compound	symmetry	functional	result	experiment
titanite (CaTiSiO5)	C2/c, No. 15	r2SCANh	calculated least direct gap 4.51 eV	-
beta-CoAl	-	r2SCAN+D3	lattice constant a 2.818 Å	a = 2.86 Å (CsCl type)